First-principles data

Task: estimate the PBEsol+SOC result for Cs substituting for Rb (Cs_Rb) in cubic perovskite URbO₃ (substituted fraction x = 1/7) (remark: doubtful: the moment doesn't fit the electron count, so bands are partly filled on this k-mesh).
Answer: net spin moment of the cell 5.278 μB, largest spin moment on one atom 0.812 μB and largest orbital moment on one atom, in size 0.932 μB

Task: estimate the DFT-r2SCAN result for Nb substituting for vanadium (Nb_V) in VHfF₆ (Fm3̄m, No. 225) (substituted fraction x = 1/4) (remark: doubtful: a missing or small moment may come from starting with too little spin, or none).
Answer: net spin moment of the cell 6 μB